PBEsol run on alpha-cristobalite SiO₂ (101) surface carrying 4.9 × 10¹⁴ single silanols/cm², band of the bend of CH bonded to two C and Hf (the 5th highest in wavenumber of 5 such; 3 modes per cell) at the reacting site before the step O-Hf(C5H5)(OH)2* + H2O → O-Hf(OH)3* + CpH (earlier: HfCp(NMe2)3 binds at O-H and loses NMe2 as HNMe2, then H2O replaces the grafted group's NMe2 with OH, releasing HNMe2 (twice)), 1.6 nm² cell (remark: not checked against measurements; rough, from few k-points) finished: per-cell infrared absorption intensity summed over x and y in the surface plane = 87 km/mol
rev-vdW-DF2 run on β-Si₃N₄(0001) with 6.0 NH₂/nm² and 6.0 NH/nm², band of the Si-N stretch of NH2 bonded to Si (mixed with the motion of the slab's own bonds; 5 modes per cell) at the reacting site before the step N-H* + Hf(NEtMe)4 → N-Hf(NEtMe)3* + HNEtMe, 1.5 nm² cell (remark: not checked against measurements) finished: surface-normal component of the infrared intensity per cell = 100 km/mol
r2SCAN+rVV10 run on (2×1)-reconstructed Si(100) surface with each dimer atom capped by a single H, band of the umbrella of CH3 bonded to O (3 modes per cell) at the reacting site after the step Si-H* + Hf(OMe)4 → Si-Hf(OMe)3* + MeOH, 1.2 nm² cell (remark: not checked against measurements; the product may have lower forms) finished: surface-normal component of the infrared intensity per cell = 1.7 km/mol
r2SCAN+rVV10 run on amorphous InGaZnO₄ with 6.9 OH/nm², band of the symmetric Si-Cl stretch of Cl bonded to Si (the 2nd highest in wavenumber of 3 such; one mode per cell) at the reacting site after the step O-H* + Si2Cl6 → O-Si(SiCl3)Cl2* + HCl (SiCl3 = trichlorosilyl), 1.2 nm² cell (remark: not checked against measurements; one small patch, and a learned potential made the glass; the product may have lower forms) finished: surface-normal component of the infrared intensity per cell = 15 km/mol
rev-vdW-DF2 run on pristine Ir(111), band of the skeletal bend at N bonded to two C, Ir and Ti (mixed with the skeletal bend at Ti bonded to three Ir and three N; the lower in wavenumber of 2 such; 2 modes per cell) at the reacting site after the step Ti(NMe2)4 → Ti(NMe2)3* + NMe2*, 1.0 nm² cell (remark: not checked against measurements; the product may have lower forms) finished: surface-normal component of the infrared intensity per cell = 1.3 km/mol
r2SCAN+rVV10 run on bare Al(111), band of the rock of CH3 bonded to N (the 2nd highest in wavenumber of 4 such; one mode per cell) at the reacting site after the step SiMe3(NMe2) → SiMe3* + NMe2*, 1.1 nm² cell (remark: not checked against measurements; the product may have lower forms) finished: surface-normal component of the infrared intensity per cell = 1.6 km/mol
rev-vdW-DF2 run on pristine Rh(111), band of the bend of CH bonded to two C and Ru (the 5th highest in wavenumber of 6 such; 2 modes per cell) at the reacting site after the step RuCp2 → Ru(C5H5)* + C5H5*, 1.0 nm² cell (remark: not checked against measurements; the product may have lower forms) finished: surface-normal component of the infrared intensity per cell = 0.1 km/mol
r2SCAN+rVV10 run on α-Al₂O₃(0001) (hydroxylated, bridging OH: 15.3 nm⁻²), band of the symmetric Al-O stretch of OH bonded to two Al and Hf (mixed with the symmetric Hf-O stretch of OH bonded to Hf; one mode per cell) at the reacting site before the step O-H* + O-Hf(OH)3* → (O)2Hf(OH)2* + H2O (earlier: HfCl4 binds at O-H and loses Cl as HCl, then H2O replaces the grafted group's Cl with OH, releasing HCl (three times)), 1.4 nm² cell (remark: not checked against measurements; less sure, as it couples to atoms that were held) finished: surface-normal component of the infrared intensity per cell = 0.0 km/mol
PBEsol run on hydroxylated monoclinic HfO2(-111), with 2.3 terminal OH and 2.3 bridging OH per nm², band of the twist of CH2 bonded to C and Si (mixed with the rock of CH3 bonded to C; the higher in wavenumber of 2 such; one mode per cell) at the reacting site after the step O-H* + Si(nPr)Cl3 → O-Si(nPr)Cl2* + HCl, 1.3 nm² cell (remark: not checked against measurements; the product may have lower forms) finished: surface-normal component of the infrared intensity per cell = 0.0 km/mol
rev-vdW-DF2 run on pristine Ru(0001), band of the Ru-O stretch of O bonded to Ru (one mode per cell) at the reacting site after the step RuO4 → RuO3* + O*, 1.0 nm² cell (remark: not checked against measurements; the product may have lower forms) finished: surface-normal component of the infrared intensity per cell = 67 km/mol
PBEsol run on pristine Mo(110), band of the C-H stretch of CH3 bonded to In and Mo (the higher in wavenumber of 2 such; one mode per cell) at the reacting site after the step InMe3 → InMe2* + Me*, 1.1 nm² cell (remark: not checked against measurements; the product may have lower forms) finished: surface-normal component of the infrared intensity per cell = 1.7 km/mol
rev-vdW-DF2 run on hydroxylated hexagonal La2O3(0001), with 10.0 OH per nm², band of the bend of OH bonded to two La (mixed with the bend of OH bonded to three La; the 2nd highest in wavenumber of 3 such; one mode per cell) at the reacting site before the step O-H* + HfCl4 → O-HfCl3* + HCl, 1.2 nm² cell (remark: not checked against measurements; one of several forms of this termination) finished: surface-normal component of the infrared intensity per cell = 33 km/mol
PBEsol run on bare W(110), band of the bend of CH bonded to two C and Ru (mixed with the C-C stretch of CH bonded to two C and Ru; the 4th highest in wavenumber of 6 such; 2 modes per cell) at the reacting site after the step RuCp2 → Ru(C5H5)* + C5H5*, 1.1 nm² cell (remark: not checked against measurements; the product may have lower forms) finished: surface-normal component of the infrared intensity per cell = 0.1 km/mol
rev-vdW-DF2 run on (2×1)-reconstructed Ge(100) surface with each dimer capped by one OH and one H and all OH on the same side of the row, band of the umbrella of CH3 bonded to N (6 modes per cell) at the reacting site after the step O-H* + Hf(NMe2)4 → O-Hf(NMe2)3* + HNMe2, 1.3 nm² cell (remark: not checked against measurements; the product may have lower forms) finished: surface-normal component of the infrared intensity per cell = 1.8 km/mol
PBEsol run on hydroxylated (001)-oriented monoclinic ZrO₂ surface with 7.5 × 10¹⁴ bridging OH/cm², band of the bend of OH bonded to Hf and two Zr (mixed with the bend of OH bonded to two Zr; the higher in wavenumber of 2 such; one mode per cell) at the reacting site after the step O-H* + HfCl4 → O-HfCl3* + HCl, 1.1 nm² cell (remark: not checked against measurements; the product may have lower forms; rough, from few k-points) finished: per-cell infrared absorption intensity summed over x and y in the surface plane = 130 km/mol